First-principles data

- a free-standing (101) film of 8 cation layers cut from polar orthorhombic (Pca21) HfO2, polar axis c, with 1 H2O taken up on each face per 36 Å² cell: r²SCAN+rVV10 (remark: not checked against measurements) E_rel of the parent crystal (reference: bulk monoclinic P21/c) 44.8 meV per cation
- a free-standing (001) film of 6 cation layers cut from polar orthorhombic (Pca21) ZrO2, polar axis c, with 1 HCl taken up on each face per 27 Å² cell, faces named by its polarization as cut: r²SCAN on r²SCAN+rVV10 geometries (remark: not checked against measurements) E_rel of the parent crystal (reference: bulk monoclinic P21/c) 50.0 meV per cation
- isolated slab with 2 metal-atom layers built from bulk non-polar Pbcn Hf0.5Zr0.5O2 in the (110) orientation, indexed on a 5.0 × 5.7 × 5.2 Å cell, Hf and Zr in alternate planes, bare: r²SCAN+rVV10 (remark: not checked against measurements) E_rel of the parent crystal (reference: bulk monoclinic P21/c) 131.8 meV per cation